LAK on r²SCAN+rVV10 geometries predicts that 2H-MoSe2 (space group P63/mmc) with O replacing 1% of the Se atoms (3.2×10²⁰ cm⁻³) (ordered uncharged dopants in a bulk layered crystal, r2SCAN+rVV10-optimized lattice of the undoped material, spin-orbit effects ignored) (remark: not checked against measurements) has an energy of the conduction-band valley on the K→H line at 0.25 of its length relative to the CB minimum, undoped host of 0.172 eV, a change on doping in the energy of the conduction valley at 0.25 of the way from K to H relative to the band edge of -0.039 eV, a depth of the K hole valley below the top of the valence band in the undoped host of 0.313 eV and a change on doping of the energy by which the K valence valley sits below E_V of 0.031 eV.

r²SCAN on r²SCAN+rVV10 geometries gives 2H-MoSe2 (space group P63/mmc) with F replacing 2.08% of the Se atoms (6.7×10²⁰ cm⁻³) (3D bulk layered phase, charge-neutral ordered dopants, undoped r2SCAN+rVV10 cell, dopant site with only a mirror plane (m), no spin-orbit) (remark: not checked against measurements; another form is close in energy, and other methods may prefer it) an energy of the conduction-band valley on the K→H line at 0.25 of its length relative to the CB minimum, undoped host of 0.179 eV, a change on doping in the energy of the conduction valley at 0.25 of the way from K to H relative to the band edge of -0.007 eV, a depth of the K hole valley below the top of the valence band in the undoped host of 0.322 eV and a change on doping of the energy by which the K valence valley sits below E_V of 0.005 eV.

TASK on r²SCAN+rVV10 geometries predicts that 2H-WS2 (space group P63/mmc) with Sn replacing 4.17% of the W atoms (7.7×10²⁰ cm⁻³) (ordered uncharged dopants in a bulk layered crystal, r2SCAN+rVV10-optimized lattice of the undoped material, spin-orbit effects ignored) (remark: not checked against measurements; its carriers are neither clearly free nor bound) has an energy of the conduction-band valley on the K→H line at 0.25 of its length relative to the CB minimum, undoped host of 0.022 eV and a change on doping in the energy of the conduction valley at 0.25 of the way from K to H relative to the band edge of -0.022 eV.

HSE06 on r²SCAN+rVV10 geometries predicts that 2H-WSe2 (P63/mmc) with Cl on 2.08% of the Se sites (6.7×10²⁰ cm⁻³) (bulk layered crystal, periodic array of neutral dopants, at the undoped r2SCAN+rVV10 lattice, no spin-orbit coupling) (remark: not checked against measurements) has an energy of the conduction-band valley on the K→H line at 0.25 of its length relative to the CB minimum, undoped host of 0.256 eV, a change on doping in the energy of the conduction valley at 0.25 of the way from K to H relative to the band edge of 0.055 eV, a depth of the K hole valley below the top of the valence band in the undoped host of 0.190 eV and a change on doping of the energy by which the K valence valley sits below E_V of -0.006 eV.

TASK on r²SCAN+rVV10 geometries predicts that 2H-WSe2 (space group P63/mmc) with Sn replacing 4.17% of the W atoms (6.7×10²⁰ cm⁻³) (bulk layered host, neutral dopant superlattice, pristine r2SCAN+rVV10 lattice constants, dopant site symmetry -6m2, without spin-orbit coupling) (remark: not checked against measurements; another form is close in energy, and other methods may prefer it) has an energy of the conduction-band valley on the K→H line at 0.25 of its length relative to the CB minimum, undoped host of 0.096 eV, a change on doping in the energy of the conduction valley at 0.25 of the way from K to H relative to the band edge of -0.017 eV and a depth of the K hole valley below the top of the valence band in the undoped host of 0.222 eV.